Simulation summary

Task: estimate the r2SCAN result for ZrNbCN (space group P4mm) (+1.5% uniaxial strain along [001]).
Answer: density of electronic states g(E) within roughly 0.4 eV on either side of the Fermi level 0.371 states/eV per atom and stress along the uniaxial loading direction (positive for tension) 7.090 GPa

Task: estimate the PBEsol result for PtPdNi2Ge4 (space group Pm, #6) (-1% biaxial strain in the (001) plane).
Answer: density of electronic states g(E) within roughly 0.2 eV on either side of the Fermi level 0.290 states/eV per atom, strain energy 2.241 meV/atom and ⟨σ_∥⟩ (tension positive) -2.355 GPa

Q: What does r2SCAN give for K3FeNi2F9 (space group P6_3/mmc, #194)?
A: The total magnetic moment per atom is 0.0 μB per atom.

Q: What does PBEsol give for an isolated sheet of MoSSe (+2% biaxial strain in its plane) (remark: doubtful)?
A: The E_vac − E_CBM is 3.9 eV.

Task: estimate the PBEsol result for HfZr2Ti2N5 (space group R-3m).
Answer: density of electronic states g(E) within roughly 0.2 eV on either side of the Fermi level 0.371 states/eV per atom

Task: estimate the LAK result for Si2GeO6 (space group C222, #21).
Answer: calculated smallest direct gap 5.053 eV

Task: estimate the MACE-MPA-0 (machine-learned potential) result for Pb3TiZr2O9 (space group Cmmm, #65).
Answer: volume 14 Å^3/atom

Task: estimate the r2SCAN result for LiAlNb2O6 (space group Pmm2, #25) (at 8 GPa).
Answer: maximum first-shell Li–neighbour separation r_max 2.204 angstrom and ΔV/V_0 -6.258 %

Task: estimate the PBEsol result for HfCo6Ge3Si3 (space group P-6m2, #187).
Answer: volume 12 Å^3/atom

Task: estimate the PET-OMat-S (machine-learned potential) result for TiO2 (space group P6_222, #180) (-1% biaxial strain in the (10-10) plane).
Answer: strain energy 1.149 meV/atom and ⟨σ_∥⟩ (tension positive) -0.880 GPa

Task: estimate the PBEsol result for PdNiSi2 (space group Pmc2_1, #26) (+3% biaxial strain in the (100) plane).
Answer: density of electronic states g(E) within roughly 0.2 eV on either side of the Fermi level 0.299 states/eV per atom, strain energy 7.737 meV/atom and ⟨σ_∥⟩ (tension positive) 2.579 GPa

Q: What does CHGNet 0.3.0 (machine-learned potential) give for K4HfCO6 (space group Imm2, #44)?
A: The VRH shear modulus G is 11.71 GPa, the Young's modulus (Voigt–Reuss–Hill average) is 31.59 GPa, the Poisson's ratio from the Hill-averaged bulk and shear moduli is 0.349, the longitudinal wave velocity of the polycrystalline aggregate is 3.883 km/s, the v_t (polycrystal) is 1.869 km/s and the θ_D from the mean sound velocity is 237.4 K.

Q: What does PET-MAD-S 1.6 (machine-learned potential) give for Cd2Hg5S7 (space group R3m, #160) (remark: without LO-TO splitting)?
A: The highest Γ-point phonon frequency is 285 cm-1.

Q: What does PBEsol+D3(BJ) give for chalcopyrite CuGaSe2 (-1% uniaxial strain along [001])?
A: The calculated smallest direct gap is 0.343 eV.
Experimentally, unstrained CuGaSe2 (chalcopyrite, I-42d) has a band gap of 1.68 eV (300 K).

Q: What does PBE give for CaIn2SbP (space group P6_3mc, #186)?
A: The single-crystal elastic constant C44 is 22.89 GPa, the Poisson's ratio from the Hill-averaged bulk and shear moduli is 0.259, the longitudinal wave velocity of the polycrystalline aggregate is 3.906 km/s, the v_t (polycrystal) is 2.227 km/s and the θ_D from the mean sound velocity is 239.3 K.

Task: estimate the GW (G₀W₀@PBE) result for alpha-Ga2O3 (+3% biaxial strain in the (0001) plane).
Answer: calculated smallest direct gap 3.850 eV
When unstrained Ga2O3 (α (corundum), R-3c) is measured, the smallest direct gap is 5.3 eV.